Crystal & Symmetry & Case & Method & Remark & Result \\
\hline
NbSn$_2$ & I4/mcm, no. 140 & - & PET-OMat-S (machine-learned potential) & - & C$_{44}$ 40.61 GPa; polycrystalline Poisson's ratio ν (Hill average) 0.244; isotropic aggregate V$_P$ 4.461 km s⁻¹; polycrystalline shear wave velocity 2.596 km s⁻¹; elastic Debye temperature θ$_D$ 302.2 K \\
Co2AlSi & P21 & - & r²SCAN & - & density 6.404 g/cm3; ⟨d$_{NN}$⟩ 2.298 Å; mean nearest-neighbour (NN) distance of silicon for a coordination number of 13 2.569 Å; mean nearest-neighbour (NN) distance of aluminum for a coordination number of 13 2.574 Å \\
mullite-type Bi$_2$Al$_4$O$_9$ & - & - & r2SCAN+D3(BJ)-ATM & - & formation enthalpy -2.69 eV/atom \\
RbO4Br & Pnma & (100) surface, 9.4 Å film & GGA-PBEsol & - & CBM depth below vacuum 3.87 eV \\
(001) BaNiGa$_2$ surface & Cmcm, no. 63 & d$_{slab}$ = 7.1 Å & HSE & - & work function 3.27 eV \\
Sc$_2$HfP$_2$ & P4/mbm, no. 127 & - & MACE-MPA-0 (machine-learned potential) & - & polycrystalline shear modulus in the Voigt-Reuss-Hill approximation 71.54 GPa; VRH Young's modulus 177.2 GPa; C$_{11}$ 193.2 GPa; C$_{12}$ 68.84 GPa; C$_{13}$ 69.58 GPa; C$_{33}$ 214.9 GPa \\
GeSiN$_2$O & Pmm2, no. 25 & substitutional S impurity at the N site (next to 1 Ge and 2 Si), 1 of 16 replaced & HSE & - & theoretical maximum bandgap in the neighbourhood of the Fermi energy 2.041 eV; theoretical occupied-unoccupied gap 2.041 eV; total spin magnetic moment of the cell 1 μB; maximum local spin moment 0.151 μB \\
LaAuN & P4/nmm, no. 129 & - & PET-OMat-S (machine-learned potential) & without LO-TO splitting & ω$_{max}$(Γ) 404 cm-1 \\
La$_9$Co$_2$NiBi$_3$ & P-3m1, no. 164 & - & PBEsol+DMFT & - & largest screened d-shell local moment in the paramagnetic phase 0.057 μB; instantaneous d-shell moment (maximum over sites) 1.390 μB; ratio of the quasiparticle effective mass to the band mass 1.027 \\
BaCaCdSb2 & Cmc21 & (100) surface, 9.4 Å film & HSE & - & theoretical VBM–CBM gap 1.21 eV \\
(110) CsAlSe$_2$ surface & Ama2, no. 40 & d$_{slab}$ = 8.3 Å & r2SCAN+D4 & - & VBM depth below vacuum 5.19 eV \\
MgScCu$_2$ & Fm-3m, no. 225 & - & HSE & - & density of states within about 0.4 eV of the Fermi energy 0.537 states/eV per atom \\
Ba$_4$PI$_5$ & P-1, no. 2 & substitutional Te impurity at the I site (site 3 of 3), 1 of 15 replaced & GGA-PBEsol & - & total spin magnetic moment of the cell 1 μB; maximum local spin moment 0.422 μB \\
FePd2Cu & P4/mmm & - & HSE & - & theoretical VBM–CBM gap 0.00 eV \\
Mg$_3$HfTiMnN$_6$ & C2, no. 5 & - & SevenNet-l3i5 (machine-learned potential) & - & polycrystalline shear wave velocity 4.104 km s⁻¹; elastic Debye temperature θ$_D$ 627.6 K \\
TbIr2B2 & Fddd & - & MACE-MPA-0 (machine-learned potential) & - & average volume per atom 14.8 A^3/atom \\
(0001) trigonal Na$_3$InCl$_6$ surface & P-31c, no. 163 & d$_{slab}$ = 18.5 Å & HSE & - & ⟨d$_{NN}$⟩ 2.608 Å; distance between the top and bottom atomic planes of the slab 15.69 Å; shortest interatomic distance 2.463 Å \\
PtNiGe$_2$ & P2$_1$/m, no. 11 & - & r²SCAN & - & unit cell dimension a 5.458 Å; unit-cell edge length b 3.602 Å; cell length c 6.064 Å; lattice parameter β (conventional cell) 90.01 deg \\
La$_2$Rh$_2$Au & P4/mbm, no. 127 & - & HSEsol+SOC & - & density of states within about 0.2 eV of the Fermi energy 0.493 states/eV per atom \\
Ti$_3$FeAl$_3$Si$_2$ & P31m, no. 157 & substitutional As impurity at the Si site, 1 of 6 replaced & LAK & doubtful: it includes the strain energy of another functional's geometry & substitution energy 0.19 eV \\
Nb2Sn & I4/mmm & (001) surface, 18.1 Å film & HSE & - & work function 3.63 eV \\
(100) K$_2$HOBr surface & P2$_1$/m, no. 11 & d$_{slab}$ = 6.3 Å & GGA-PBEsol & - & VBM depth below vacuum 4.48 eV \\
A15 Nb3Al & Pm-3n & Mg substituting for Nb, 1 in 24 & GGA-PBEsol & - & density of states within about 0.4 eV of the Fermi energy 1.059 states/eV per atom \\
9R-BaRuO3 & R-3m & Na substituting for Ba (site 2 of 2), 1 in 6 & r²SCAN & - & substitution energy 3.73 eV \\